{"compound": "4-atom Ag cluster on Si(100)-(2×1):H with one H on each dimer atom", "system": "lowest flat-lying form", "method": "r2SCAN+rVV10", "remark": "the flat form isn't level", "min. d(Ag–Ag), intracluster [angstrom]": 2.61, "distance to the nearest surface H atom [angstrom]": 1.91, "Bader net charge on the supported cluster (positive = electron-deficient) [e]": -0.02, "net Hirshfeld spin moment of the cluster [μB]": 0.0, "cluster–substrate binding energy excluding the relaxation of the detached cluster (positive = bound) [eV]": 2.57}